Computed values

| formula | symmetry | case | functional | remark | γ_surf [J/m^2] |
|---|---|---|---|---|---|
| CaPbB4C4 | I422 | (100) surface, 8.1 Å film | PBE | - | 1.89 |
| In1 S2 Ta1 (11-20) surface | P-6m2 | thickness t = 10.0 Å | PBEsol | doubtful: it includes the strain energy of another functional's geometry | 1.22 |
| Ti2BC | P21/m | (100) surface, 8.7 Å film | PBE | doubtful: it includes the strain energy of another functional's geometry | 1.58 |
| GaScO3 | C2/m | (100) surface, 6.3 Å film | PBE | - | 0.47 |
| wurtzite CuCl (10-10) surface | - | thickness t = 12.9 Å | PBEsol | - | -0.10 |
| C4 Hf1 Mo2 Zr1 (010) surface | C2/m | thickness t = 7.9 Å | PET-MAD-S 1.6 (machine-learned potential) | - | 3.05 |
| Li2SiO3 | Cmc21 | (110) surface, 4.7 Å film | rigid-ion Morse (force field) | - | 1.00 |
| L10 CoPt (110) surface | P4/mmm | thickness t = 3.8 Å | PBE | - | 2.10 |
| Si1 Ti1 (010) surface | Cmmm | thickness t = 10.5 Å | r²SCAN | - | 1.20 |
| ordered Hf0.5Zr0.5O2 (001) surface | P21/m | thickness t = 14.3 Å | revPBE | doubtful: it includes the strain energy of another functional's geometry | 1.21 |
| InGaZnO4 | R3m | (11-20) surface, 5.0 Å film | SevenNet-l3i5+D3(BJ) (machine-learned potential) | - | 1.35 |
| rock-salt HfN (001) surface | - | thickness t = 13.5 Å | PBE | doubtful: it includes the strain energy of another functional's geometry | 1.38 |
| Ag2 Hg1 Sr1 (001) surface | Cmcm | thickness t = 7.5 Å | PET-OMAD-S (machine-learned potential) | - | 0.74 |
| In3 Ru1 (001) surface | P42/mnm | thickness t = 10.9 Å | r²SCAN | - | 1.44 |
| Li3Al2GaO6 | C2/m | (010) surface, 4.3 Å film | r2SCAN+D4 | - | 2.54 |
| Co1 Ni1 Si2 (010) surface | Pmc21 | thickness t = 11.7 Å | PBE | - | 2.93 |